One N2 molecule in vitreous Y2Si2O7 was studied in PBE0-D3(BJ) on r2SCAN+rVV10 geometries (remark: not checked against measurements; a learned potential made the glass; in some cells a lower path may be missing), where its median of ETS − E_gas for permeation over 5 cells (TS: highest point of the easiest path through the glass, gas: free-gas reference state) equals 3.33 eV and its median of ETS − E_min for diffusion over 5 cells (TS: highest point of the easiest path through the glass, min: lowest-energy site) equals 2.79 eV. One triplet O2 molecule in vitreous HfO2 (at one cell's bottleneck, in a ring of 4 Hf and 4 O atoms, centred 1.64 Å from the nearest atom of the undisturbed glass, closest contact O to O 2.11 Å) was studied in PBE0-D3(BJ) on r2SCAN+rVV10 geometries (remark: not checked against measurements; a learned potential made the glass; bonds of the glass change; the search can miss sites where the gas takes an electron or reacts; for the intact gas, which may also react with the glass; the gas is partly an ion, which semilocal DFT favours; some of the gas's spin passes to the glass; a lower path may be missing), where its permeation activation energy EP (maximum along the most favorable pathway through the glass, measured from the free gas) equals 3.59 eV and its diffusion barrier (highest point on the lowest-barrier path through the glass, relative to the lowest-energy site) equals 2.33 eV. Within PBE0-D3(BJ) on r2SCAN+rVV10 geometries, one Xe atom in amorphous SiO2 of ordinary density, built by bond switching (at one cell's bottleneck, in a ring of 10 Si and 10 O atoms, centred 2.56 Å from the nearest atom of the undisturbed glass, closest contact Xe to O 2.92 Å) (remark: not checked against measurements; the glass is a bond-switching model) is found to have a permeation activation energy EP (maximum along the most favorable pathway through the glass, measured from the free gas) of 1.24 eV and a diffusion barrier (highest point on the lowest-barrier path through the glass, relative to the lowest-energy site) of 1.54 eV. One triplet O2 molecule in vitreous Sc2O3 (at one cell's bottleneck, centred 1.57 Å from the nearest atom of the undisturbed glass, closest contact O to Sc 2.22 Å) was studied in r2SCAN+rVV10 (remark: not checked against measurements; a learned potential made the glass; bonds of the glass change; the search can miss sites where the gas takes an electron or reacts; for the intact gas, which may also react with the glass; what the saddle joins is unconfirmed; the gas is partly an ion, which semilocal DFT favours; some of the gas's spin passes to the glass; a lower path may be missing; the top is approximate, as no saddle converged), where its permeation activation energy EP (maximum along the most favorable pathway through the glass, measured from the free gas) equals 3.48 eV, its diffusion barrier (highest point on the lowest-barrier path through the glass, relative to the lowest-energy site) equals 1.75 eV and its zero-point vibrational energy correction to the permeation barrier height equals 0.04 eV. Within r2SCAN on r2SCAN+rVV10 geometries, one H2 molecule in vitreous CaMgSi2O6 (at one cell's bottleneck, in a ring of 1 Mg, 4 Si and 5 O atoms, centred 1.88 Å from the nearest atom of the undisturbed glass, closest contact H to Mg 1.98 Å) (remark: not checked against measurements; a learned potential made the glass; bonds of the glass change; a lower path may be missing) is found to have a permeation activation energy EP (maximum along the most favorable pathway through the glass, measured from the free gas) of 1.07 eV and a diffusion barrier (highest point on the lowest-barrier path through the glass, relative to the lowest-energy site) of 0.95 eV. Within rev-vdW-DF2 on r2SCAN+rVV10 geometries, one H2O molecule in amorphous As2Se3 (remark: not checked against measurements; a learned potential made the glass; in some cells one of the path's saddles is unconfirmed, so the barrier may be too low, or a lower path may be missing) is found to have a median of ETS − E_gas for permeation over 5 cells (TS: highest point of the easiest path through the glass, gas: free-gas reference state) of 0.26 eV and a median of ETS − E_min for diffusion over 5 cells (TS: highest point of the easiest path through the glass, min: lowest-energy site) of 0.80 eV. One H2O molecule in vitreous TiSi2O6 was studied in PBE0-D3(BJ) on r2SCAN+rVV10 geometries (remark: not checked against measurements; a learned potential made the glass; in some cells one of the path's saddles is unconfirmed, so the barrier may be too low, or a lower path may be missing), where its median of ETS − E_gas for permeation over 5 cells (TS: highest point of the easiest path through the glass, gas: free-gas reference state) equals 0.19 eV and its median of ETS − E_min for diffusion over 5 cells (TS: highest point of the easiest path through the glass, min: lowest-energy site) equals 1.22 eV. Within r2SCAN on r2SCAN+rVV10 geometries, one triplet O2 molecule in vitreous Ga2O3 (at one cell's bottleneck, in a ring of 6 Ga and 6 O atoms, centred 1.56 Å from the nearest atom of the undisturbed glass, closest contact O to O 2.32 Å) (remark: not checked against measurements; a learned potential made the glass; bonds of the glass change; the search can miss sites where the gas takes an electron or reacts) is found to have a permeation activation energy EP (maximum along the most favorable pathway through the glass, measured from the free gas) of 3.34 eV and a diffusion barrier (highest point on the lowest-barrier path through the glass, relative to the lowest-energy site) of 2.43 eV. One Xe atom in amorphous GeS2 (at one cell's bottleneck, centred 1.48 Å from the nearest atom of the undisturbed glass, closest contact Xe to S 3.29 Å) was studied in r2SCAN on r2SCAN+rVV10 geometries (remark: not checked against measurements; a learned potential made the glass; the barrier is only a lower bound for its path; the top is approximate, as no saddle converged), where its permeation activation energy EP (maximum along the most favorable pathway through the glass, measured from the free gas) equals 1.54 eV and its diffusion barrier (highest point on the lowest-barrier path through the glass, relative to the lowest-energy site) equals 1.31 eV. One triplet O2 molecule in vitreous ZrO2 was studied in r2SCAN on r2SCAN+rVV10 geometries (remark: not checked against measurements; a learned potential made the glass; the search can miss sites where the gas takes an electron or reacts; for the intact gas, which may also react with the glass; in some cells the gas reacts beyond the saddle, or a lower path may be missing, or the gas is partly an ion, which semilocal DFT favours, or some of the gas's spin passes to the glass, or a structure isn't fully relaxed, or the top is approximate, as no saddle converged, or one of the path's saddles is unconfirmed, so the barrier may be too low), where its median of ETS − E_gas for permeation over 5 cells (TS: highest point of the easiest path through the glass, gas: free-gas reference state) equals 4.37 eV and its median of ETS − E_min for diffusion over 5 cells (TS: highest point of the easiest path through the glass, min: lowest-energy site) equals 3.24 eV. Within PBE0-D3(BJ) on r2SCAN+rVV10 geometries, one H2O molecule in vitreous GeSe2 (remark: not checked against measurements; a learned potential made the glass; in some cells a lower path may be missing, or the top is approximate, as no saddle converged, or one of the path's saddles is unconfirmed, so the barrier may be too low) is found to have a median of ETS − E_gas for permeation over 5 cells (TS: highest point of the easiest path through the glass, gas: free-gas reference state) of -0.02 eV and a median of ETS − E_min for diffusion over 5 cells (TS: highest point of the easiest path through the glass, min: lowest-energy site) of 0.57 eV. Within PBE0-D3(BJ) on r2SCAN+rVV10 geometries, one triplet O2 molecule in amorphous Y2O3 (at one cell's bottleneck, centred 1.78 Å from the nearest atom of the undisturbed glass, closest contact O to O 2.12 Å) (remark: not checked against measurements; a learned potential made the glass; bonds of the glass change; the search can miss sites where the gas takes an electron or reacts; for the intact gas, which may also react with the glass; the gas reacts beyond the saddle; the gas is partly an ion, which semilocal DFT favours; some of the gas's spin passes to the glass; a lower path may be missing; the top is approximate, as no saddle converged) is found to have a permeation activation energy EP (maximum along the most favorable pathway through the glass, measured from the free gas) of 3.49 eV.